| Formula | Space group | Case | lab value | Theory | Remark | Computed bandgap [eV] |
|---|---|---|---|---|---|---|
| tetragonal WAgLiO₄ | No. 82 | - | - | DFT (r2SCAN) | - | 3.1 |
| CdP2 | Pna21 | +2% biaxial strain in the (100) plane, other dimensions held | unstrained CdP2 (phase not stated): band gap 2.02 eV | GLLB-SC | - | 2.4 |
| monoclinic Zn₂GeSn₃O₆ | No. 8 | - | - | hybrid DFT (HSE06) | - | 1.7 |
| monoclinic Zn₃Hg₂SnSe₆ | No. 5 | - | - | hybrid DFT (HSE06) | - | 0.0 |
| SbSe2 | C2/m | +2% biaxial strain in the (001) plane | - | rVV10 | - | 0.4 |
| rhombohedral V₃HfO₆ | No. 148 | on the lattice of HfNb3O6 | - | DFT (PBEsol) | - | 0.0 |
| tetragonal ordered TiIn₀.₅Ga₀.₅ | No. 123 | - | - | DFT (r2SCAN) | - | 0.0 |
| Mn2IrO4 | P2/m | - | - | vdW-DF-cx | doubtful: the gap is so narrow that the bands may be crossed or inverted | 0.1 |